DFT results

cubic Mg3Pt (space group No. 221), (100) surface plane / r2SCAN (remark: perhaps lowered by a distortion) / surface formation energy 0.98 J/m²
tetragonal Mo35C4 (space group No. 139), (001) surface plane / r2SCAN / surface formation energy 2.03 J/m²
triclinic PbGe51 (space group No. 1), (1-11) surface plane / r2SCAN / surface formation energy 1.01 J/m²
orthorhombic ZnSiN2 (space group Pna21), (110) surface / r2SCAN / surface formation energy 2.08 J/m²
tetragonal HfHg (space group No. 129), (001) surface plane / r2SCAN / surface formation energy 0.75 J/m²
CaYNiGa3 (space group I-4m2), (001) surface, no spin / r2SCAN / surface formation energy 0.49 J/m²
Mg3CdO4 (space group Cmmm), (021) surface / r2SCAN / surface formation energy 0.87 J/m²
trigonal BaLa2O2N (space group No. 164), (01-13) surface plane / r²SCAN+rVV10 / surface formation energy 0.85 J/m²
orthorhombic ZrFeCo (space group No. 74), (112) surface plane / r2SCAN / surface formation energy 2.40 J/m²
Ni12In6TaTe12 (space group P21/m), (021) surface, no spin / r²SCAN+rVV10 / surface formation energy 0.88 J/m²
monoclinic SrCa2Ni3Ir3 (space group No. 3), (010) surface plane, spin polarisation off / r2SCAN / surface formation energy 1.45 J/m²
Ta3N5 (space group Cmcm), (023) surface / r2SCAN / surface formation energy 1.29 J/m²